Calculated properties

According to PBEsol, Al substituting for Zn in BaPtZn (P63/mmc) (1 in 12) has a density of states within about 0.4 eV of the Fermi energy of 0.471 states/eV per atom.
According to r2SCAN, Ta8VN9 (Cc, No. 9) (middle pair) has a density of states within about 0.4 eV of the Fermi energy of 0.053 states/eV per atom.
At the PBEsol level, neutral Ni on the Si site (NiSi) in ZrNi5Si (P4/mmm, No. 123) (28-atom cell) shows a density of states within about 0.4 eV of the Fermi energy of 0.516 states/eV per atom.
At the r2SCAN+SOC level, Zn-site Cd (CdZn) in HfZnAl2 (P4/mmm, No. 123) (1 in 8) shows a density of states within about 0.4 eV of the Fermi energy of 0.242 states/eV per atom.
At the SOGGA level, Cd substituting for In in CuIn2Bi2 (C2/c) (1 in 12) shows a density of states within about 0.4 eV of the Fermi energy of 0.392 states/eV per atom.
At the WC level, Pd3In (Pm-3m, No. 221) shows a density of states within about 0.4 eV of the Fermi energy of 0.755 states/eV per atom.
At the SG4 level, neutral H in an interstitial position (H_i) in Ag5Al3 (Cm, No. 8) (32-atom cell) shows a density of states within about 0.4 eV of the Fermi energy of 0.239 states/eV per atom.
At the LDA level, a neutral P-on-Ge antisite in Zr2Cu2GeSiP2 (P-4m2) (32-atom cell) shows a density of states within about 0.4 eV of the Fermi energy of 0.231 states/eV per atom.
According to r2SCAN+SOC, W-site Y (YW) in W2B (ditungsten boride) (I4/mcm, No. 140) (1 in 16) has a density of states within about 0.4 eV of the Fermi energy of 0.454 states/eV per atom.
According to rev-vdW-DF2, Mg4IrRhGe2 (P-6m2, No. 187) (remark: doubtful) has a density of states within about 0.4 eV of the Fermi energy of 0.279 states/eV per atom.
According to HSE06, Pd-site Pb (PbPd) (next to 10 Pd and 4 Te) in Pd13Te3 (Fd-3m, No. 227) (1 in 26) has a density of states within about 0.4 eV of the Fermi energy of 0.429 states/eV per atom.
At the r2SCAN level, Sr substituting for Ba in LiBa2RuO6 (Fm-3m) (1 in 8) shows a density of states within about 0.4 eV of the Fermi energy of 0.375 states/eV per atom, a spin polarisation near the Fermi level of 73.06 %, a M_tot per cell of 3.963 μB and a largest local spin magnetic moment μ_spin of 0.606 μB.
According to HSE06, La3Ag5Zn6 (C2/m, No. 12) has a density of states within about 0.4 eV of the Fermi energy of 0.474 states/eV per atom.
At the PBEsol level, Sn-site vanadium (6-fold site) in Pt2Sn3 (P6_3/mmc, No. 194) (5.56% V) shows a density of states within about 0.4 eV of the Fermi energy of 0.395 states/eV per atom, a spin polarisation near the Fermi level of 14.86 %, a M_tot per cell of 2.05 μB and a largest local spin magnetic moment μ_spin of 2.138 μB.
At the HSE06 level, LaY4Se5 (R-3m, No. 166) shows a density of states within about 0.4 eV of the Fermi energy of 0.432 states/eV per atom.
According to HSE06, As-site Si (SiAs) in Y5As3 (P-31m, No. 162) (1 in 18) has a density of states within about 0.4 eV of the Fermi energy of 0.573 states/eV per atom.
At the PBEsol level, Ge substituting for P in CsGaP (Immm) (1 in 10) shows a density of states within about 0.4 eV of the Fermi energy of 0.260 states/eV per atom.
According to LDA, Ge-site Rh (RhGe) (site 1 of 2) in Pt2Ge (P31m, No. 157) (1 in 9) has a density of states within about 0.4 eV of the Fermi energy of 0.535 states/eV per atom.
At the r2SCAN level, Ir substituting for Cu in B2 PdCu (Pm-3m) (1 in 16) shows a density of states within about 0.4 eV of the Fermi energy of 0.803 states/eV per atom.
According to PBEsol, La substituting for Ca in CaRuZn (C2/m) (1 in 12) has a density of states within about 0.4 eV of the Fermi energy of 0.649 states/eV per atom.
According to r2SCAN-L, As-site Ga (GaAs) (4-fold site) in LaCoNiAs2 (Cmme, No. 67) (1 in 12) has a density of states within about 0.4 eV of the Fermi energy of 0.692 states/eV per atom.
According to r2SCAN, Ti5MoC6 (C2/m, No. 12) has a density of states within about 0.4 eV of the Fermi energy of 0.272 states/eV per atom.
At the r2SCAN level, ordered LaIn0.2Al0.8 (P4/mmm, No. 123) shows a density of states within about 0.4 eV of the Fermi energy of 0.463 states/eV per atom.
At the optB88-vdW level, the neutral Pt vacancy (VPt) in Pt2Pd (I4/mmm, No. 139) (27-atom cell) shows a density of states within about 0.4 eV of the Fermi energy of 1.525 states/eV per atom.